DFT results

KRhO2 (P-3m1) | HSE | computed E_gap: 3.42 eV
SrCaPt3Zn (R3m, rhombohedral), under 15 GPa pressure | GGA-PBEsol | computed E_gap: 0.00 eV
CaAl2Ga2O7 (P-1, triclinic) | GGA-PBEsol | computed E_gap: 3.33 eV
In6N5P (P31m, trigonal) | HSE | computed E_gap: 0.59 eV
Mn3ZnS2Te2 (R3m), on the lattice of Cd3ZnS2Te2 | PBEsol+DMFT | computed E_gap: 1.72 eV
TaCu2In (Fm-3m, cubic), constrained to the TaOs2In lattice | HSE | computed E_gap: 0.00 eV
L12 Fe3Ga (Pm-3m), -2% biaxial strain in the (001) plane | HSE | computed E_gap: 0.00 eV
ZrNbGa2Sb2 (P4mm, tetragonal) | HSE | computed E_gap: 0.00 eV
Ca2YS3 (P-3m1, trigonal), -1.5% axial strain in the [0001] direction | mBEEF | computed E_gap: 0.00 eV
MgHf3O4 (Pm-3m), on the lattice of MgHf3N4 | WC | computed E_gap: 0.00 eV
La2FeZnO6 (R-3), at 5 GPa | HSE (remark: doubtful) | computed E_gap: 2.81 eV
VTa (Cmmm, orthorhombic), constrained to the VMo lattice | HISS | computed E_gap: 0.00 eV